DFT results

A nanosheet of HfPt2S6 (space group R-3) (1-layer) was studied in HSE06+D3, where its electron affinity equals 4.34 eV.